{"formula": "Mo(CO)₂(NO)* dissociation into Mo(CO)₂* and NO* on Mo(321)", "xc": "RPBE//rev-vdW-DF2", "remark": "this method puts whole depositions too far uphill", "ΔE of reaction with adsorbates at infinite separation [eV]": -0.20}
{"formula": "CH₃OH* dissociation to CH₃O* + H* at the (101̄1) surface of ruthenium", "xc": "r2SCAN+rVV10//rev-vdW-DF2", "remark": "not checked against measurements", "ΔE of reaction with adsorbates at infinite separation [eV]": -1.07}